Calculated properties

interstitially incorporated O$_{2}$ molecule in underdense amorphous InGaZnO$_{4}$ (density 5.24 g cm⁻³), charge -1, as a superoxide ion, with O bonded to Ga at 2.06 Å, Zn at 2.22 Å, and O bonded to In at 2.36 Å by DFT-r2SCAN (remark: a learned potential made the glass) => d_O–O 1.330 Å, highest defect-mode frequency in the harmonic, fixed-host approximation 1132 cm⁻¹, mean QTAIM charge of those O atoms -0.39 e
peroxide defect (q = +2) formed by hole self-trapping in amorphous In-Zn oxide with In:Zn = 1:3, charge +2, as a peroxide ion, with O bonded to Zn at 2.01 Å, Zn at 2.11 Å, In at 2.31 Å, and O bonded to Zn at 2.01 Å, In at 2.35 Å by DFT-r2SCAN (remark: a learned potential made the glass) => d_O–O 1.498 Å, highest defect-mode frequency in the harmonic, fixed-host approximation 823 cm⁻¹, mean QTAIM charge of those O atoms -0.72 e
molecular O$_{2}$ at an interstitial site in a-In-Ga-O (In:Ga atomic ratio 1:1), charge -2, as a peroxide ion, with O bonded to Ga at 1.93 Å, Ga at 1.95 Å, and O bonded to Ga at 1.99 Å, In at 2.33 Å by DFT-r2SCAN (remark: a learned potential made the glass) => d_O–O 1.454 Å, highest defect-mode frequency in the harmonic, fixed-host approximation 932 cm⁻¹, mean QTAIM charge of those O atoms -0.70 e
molecular O$_{2}$ at an interstitial site in a-In-Ga-O (In:Ga atomic ratio 2:1), charge -2, as a peroxide ion, with O bonded to Ga at 2.02 Å, Ga at 2.17 Å, In at 2.42 Å, and O bonded to In at 2.22 Å, In at 2.22 Å by DFT-r2SCAN (remark: a learned potential made the glass) => d_O–O 1.477 Å, highest defect-mode frequency in the harmonic, fixed-host approximation 882 cm⁻¹, mean QTAIM charge of those O atoms -0.71 e